Q: What does PBEsol ΔSCF on HSE06 geometries give for a Si atom (bonded to 1 O at 1.66 Å and 3 Si at 2.34 to 2.39 Å; 2.4 Å from the defect's centre; 3.5 Å into the Si from the interface) at a Si vacancy (charge +2; 2.1 Å into the Si from the interface) in a stack of SiO2/Si(001) under 1.5% biaxial tension (remark: atoms' shifts narrowly missed their lab check; one small model of the interface; atoms move off their sites; the frozen core made Si's shifts 12% too large in test molecules)?
A: The change in the same atom's Si 2p binding energy on introducing the defect is 1.30 eV, the initial-state part of the defect-induced Si 2p BE shift (same atom, with vs. without the defect) is 1.19 eV and the core-hole screening contribution to the Si 2p shift with respect to the same atom in the absence of the defect is 0.11 eV.

Q: What does HSE06 ΔSCF on r2SCAN geometries give for a Pt interstitial defect in 4H-SiC (4H polytype, charge -2, atom: Si with 2 C at 1.83 to 1.87 Å, 1 Pt at 2.15 Å and 3 Si at 2.42 to 2.59 Å, 2.1 Å from the defect) (remark: such values missed their lab check; the frozen core may make Si's shifts 10 to 20% too large)?
A: The Si 2p XPS chemical shift vs. the equivalent site in the defect-free crystal is -2.38 eV and the Si 2p XPS chemical shift vs. the mean of all silicon sites in the defect-free crystal is -2.40 eV.